Computed values

GaAs (F-43m) at a substitutional Y doping level of 6.9×10²⁰ cm⁻³ (Ga-site dopant fraction x = 3.12%), periodic array of neutral dopants, at the undoped r2SCAN lattice, no spin-orbit coupling by TASK on r2SCAN geometries (remark: the same calculation in HSE06 missed its lab check) -> calculated Δ(EC − EV) on doping for the host-like band edges 0.067 eV
β-Si₃N₄, pair made of Ge replacing Si and Hf replacing Si, net spin 1 μB at charge -1 and 0 μB at charge -2, in a metastable form at charge -2 by HISS (remark: one charge is never the lowest (negative U); this method missed its lab check) -> (-/2-) double acceptor level above the valence band 5.72 eV, (-/2-) double acceptor level below the conduction band 0.90 eV
C diffusion along the coincidence interface of Rh(111) with bcc Ta(110), matched at 6:5 surface cells, rotated by 19.5°, Ta strained by -0.4% and -2.4% by DFT-PBEsol (remark: the same calculation in r2SCAN missed its lab check; an idealized interface; metastable, as the host can rebuild around the defect; the defect probably lies lower away from the interface) -> E_seg relative to the most stable bulk Rh site (negative = bound) -0.84 eV
Si2N2O [Cmc21], B on Si's site, net spin 1 μB at charge 0 and 0 μB at charge -1 by DFT (r2SCAN) -> ΔQ (0/-1) 0.84 amu^½ Å, largest atomic displacement between the 0 and -1 charge states 0.07 angstrom
pristine (1̄11) facet of m-HfO₂, C atom (in C12H10Co2O6; bonded to O and Co; one of 4 alike) of reacted dicobalt hexacarbonyl tert-butylacetylene (rearranged), coverage 0.76 per nm² by r2SCAN+rVV10 (remark: other products may be lower) -> C–O bond length 1.14 angstrom, C–Co bond length 1.81 angstrom, z coordinate relative to the highest non-hydrogen atom of the slab without adsorbate 2.3 angstrom
the reaction MoH2Cp2* → MoH2(cyclo[CCHCHCHCH])(Cp)* + H* on Mo(321) by harmonic transition-state theory on rev-vdW-DF2 (remark: this method missed its lab check on barriers; an adsorbate's ring lies on the surface, and has nearly left its metal; it probably has a faster way to split) -> lg(k_fwd/s⁻¹) at 200 °C 9.5, lg(k_fwd/s⁻¹) at 300 °C 9.9, lg(k_fwd/s⁻¹) at 400 °C 10.2, log10 of the reverse rate constant in s⁻¹ at 300 °C, per site at unit coverages -3.7
oxidative addition IrH(CO)₃(g) + CH₃OH(g) → IrH₂(CH₃O)(CO)₃(g) by ωB97X-D3(BJ) -> entropy change from separated reactants to the transition state on the singlet potential energy surface at 298 K and 1 bar -166.4 J/(mol K), ZPVE term in the enthalpy barrier for the singlet channel with respect to infinitely separated reactants -5.3 kJ/mol
cubic Nb [Im3̄m], B diffusing interstitially, under 1 bar each of B2H6 and H2, as if the solution stayed dilute and no compound formed by RPBE + harmonic transition-state theory on rescaled r2SCAN geometries and vibrations (remark: the same calculation in r2SCAN missed its lab check on diffusivities; beyond the dilute limit, so only a formal value) -> log₁₀ of the permeability Φ (atoms m⁻¹ s⁻¹) at 100 °C 16.7, log₁₀ of the permeability Φ (atoms m⁻¹ s⁻¹) at 400 °C 21.6, log₁₀ of the permeability Φ (atoms m⁻¹ s⁻¹) at 800 °C 24.0
amorphous Si4O5N2, reaction Si-N + HCl → Si-Cl + H-N of one molecule with one Si-N bond, at one 1.73 Å bond picked as typical, with the attacked Si bonded to 2 O and 2 N, and the leaving N to 3 Si at angles of 107° and 129° to the bond by PBE0-D3(BJ) on r2SCAN+rVV10 geometries (remark: a learned potential made the glass) -> calculated zone-centre energy gap of the cell prior to the molecule's arrival 6.73 eV, calculated cell bandgap at the Γ point with the molecule adjacent, prior to reaction 6.75 eV
initially bare hexagonal La2O3(0001), after adsorbing 5.8 HF per nm², removal of one surface atom as H2O(g), 1.20 nm² cell by HSE06//r2SCAN+rVV10 (remark: not checked against measurements; a rebuilt layer, which a real surface needn't reach; an upper bound) -> energy required for removal at the least strongly held site found, any ligands being taken from the surface 2.13 eV
cubic nickel silicide NiSi₂ [Fm3̄m], randomly distributed substitutional Cu on Si sites, 5.8 per 100 lattice sites, or 9% of the Si sites by DFT-PBEsol -> shortest Cu–Cu distance 2.63 angstrom, shortest Cu–Ni distance 2.38 angstrom, shortest Cu–Si distance 2.47 angstrom, shortest Ni–Ni distance 3.55 angstrom, shortest Ni–Si distance 2.22 angstrom, shortest Si–Si distance 2.59 angstrom
MgZnSe2 [P-4m2], interstitial B, an ordered alloy, with the pure elements as reservoirs by hybrid DFT (HSE06) (remark: a lower state may be missing; not checked against measurements) -> formation energy with the Fermi level at midgap 3.75 eV, thermodynamically stable charge state at EF = E_VBM + Eg/2 1 e, formation energy at the VBM for charge state +3 0.02 eV, formation energy at the VBM for charge state +1 2.28 eV, formation energy at the VBM for charge state 0 4.62 eV, formation energy at the VBM for charge state -1 7.04 eV
rhombohedral Bi₃SbTe₆ [R3̄m], O interstitial defect, an ordered alloy by hybrid DFT (HSE06) (remark: a charge may not be stable; a lower state may be missing; spin-orbit coupling matters here, and is left out; this method missed its lab check) -> (0/2-) transition level above the valence band 0.52 eV, (0/2-) transition level below the conduction band 0.20 eV
the aqueous cleavage of the Si-N bond of Si(OH)3-NHSiH3 (a cluster model of silicon nitride) by water (helped by HF), 3 further explicit waters, etchant at 1 mol/L, associative path by B3LYP-D4/C-PCM (remark: this method missed its lab check; another of the molecules may react from a side branch more easily; ωB97M-V's Si-N barriers are far below those from measured etch rates) -> free energy rise between the two structures that determine the ωB97M-V barrier (25 °C) 49.8 kJ/mol
alpha-cristobalite SiO₂ (101) surface, single silanol coverage 4.9 /nm², reaction O-VO(OiPr)2* + H2O + H2O → O-VO(OH)(OiPr)* + iPrOH + H2O (co-reactant's ligand exchange; following O-H* + VO(OiPr)3 → O-VO(OiPr)2* + iPrOH; the grafted V is bonded to one O of the surface), 1.63 nm² cell by ωB97M-V//r2SCAN+rVV10 (remark: r2SCAN+rVV10 missed its lab check on barriers; a higher saddle may lie on the way) -> barrier height referenced to the adsorbed state 0.95 eV, ETS relative to separated reactants -0.31 eV, backward barrier from the adsorbed products 0.47 eV, energetic span δE, max(Ej − Ei) with state j after state i, desorption included 1.67 eV
NaCl-type ZnO with Co substituting 16.7% of the cations, stress-free, one quasi-random Zn40Co8O48 cell by r2SCAN+rVV10 (remark: this method missed its lab check; a structure has almost no gap, so the k-mesh may be too coarse) -> ΔE relative to wurtzite 124.0 meV per formula unit